Y$_{3}$Sc$_{5}$N$_{8}$ [P4mm]; r²SCAN+D3(BJ)-ATM; calculated smallest direct gap: 0.450 eV
Au$_{2}$CaSi$_{2}$ [I4/mmm], using the CaAu$_{2}$Ge$_{2}$ cell parameters; HSE; calculated band gap: 0.00 eV
AlNiMoW [F$\bar{4}$3m], using the TaMoNiAl cell parameters; GGA-PBEsol; lowest optical phonon at the zone centre (negative if imaginary): 146.6 cm⁻¹
Ru4Zn2AlGe [P4/mmm]; PBEsol+DMFT; largest lasting moment of a d shell in the paramagnet: 0.206 μB; largest instantaneous moment of a d shell: 1.443 μB; mass enhancement of the quasiparticles: 1.268
RhPTe [P213]; PET-OMAD-S (machine-learned potential); energy of formation: -0.56 eV per atom
GaZnAu$_{4}$Sc$_{2}$ [P4/mmm], using the Sc$_{2}$Rh$_{4}$ZnGa cell parameters; HSE; calculated band gap: 0.00 eV
CdCa$_{4}$ [I4/m]; GGA-PBEsol; energy of formation: -0.13 eV per atom
N [C222$_{1}$]; rVV10 (remark: doubtful: two programs disagree under rVV10); volume: 20.0 Å³ per atom
C40 VSi$_{2}$; r²SCAN; energy of formation: -0.47 eV per atom [expt.: formation enthalpy -125.52 kJ/mol, or -0.43364 eV/atom (298 K)]
ScHfB$_{4}$ [P6/mmm], (2,2) superlattice; r²SCAN; density: 7.408 g/cm³; mean distance to the nearest neighbour: 2.046 Å; lattice constant a: 3.138 Å; lattice constant c: 14.02 Å; mean distance from Sc to its 12 nearest neighbours: 2.529 Å; mean distance from Hf to its 12 nearest neighbours: 2.512 Å
KCsO [R3m]; GGA-PBEsol (remark: doubtful); mean electronic relative permittivity: 4.176; long-wavelength refractive index (mean over directions): 2.043
Al$_{4}$Au$_{4}$Sc$_{2}$YLa [C2/m]; GGA-PBEsol; elastic Debye temperature: 304.4 K
TiWSiGe$_{3}$ [C2]; HSE12+SOC; density of states within about 0.2 eV of the Fermi level: 0.190 states/eV per atom
FeB2 [Pnma], at 5 GPa; PBE0; calculated smallest direct gap: 2.052 eV
ZnPd$_{2}$V [P4/mmm]; GGA-PBEsol (remark: without LO-TO splitting); top optical phonon: 275 cm⁻¹
Al$_{2}$NiCo [P4/mmm]; PET-OMat-S (machine-learned potential); energy of formation: -0.62 eV per atom